DFT results

[HSEsol] CdSnSiO₅ [No. 15], uniaxial [001] strain of -2.4%, laterally clamped: theoretical E_g^dir = 4.236 eV
[r²SCAN] Na₂LaScSeS₃ [No. 6], (010) plane strained biaxially by -1%: largest Se–ligand distance in the first coordination shell = 3.002 Å, perpendicular strain ε_⊥ along the (010) normal = 0.546 %
[rev-vdW-DF2] LaAg₂Al₂ [No. 139], uniaxial [110] strain of +3%: softest optical mode frequency at q = 0 (negative if unstable) = 50.25 cm⁻¹
[r²SCAN] K₂HfF₄Br₂ [No. 12]: mean electronic dielectric constant ε_∞ = 2.197, isotropically averaged refractive index n(λ → ∞) = 1.482
[HSE06] ZnAl₂SnAs₄ [No. 121]: heat of formation = -0.44 eV atom⁻¹
[AM05] orthorhombic Cu2GeSe3 [Imm2], +0.5% biaxial strain in the (001) plane: density of states within about 0.2 eV of the Fermi energy = 0.152 states/eV per atom
[evGW0@r²SCAN] ordered Cd₀.₅Mg₀.₅S₀.₅Se₀.₅ [No. 8]: theoretical E_g^dir = 3.163 eV
[PBEsol] In₂SnSe₄ [No. 12]: cell volume per atom = 26.7 Å3/atom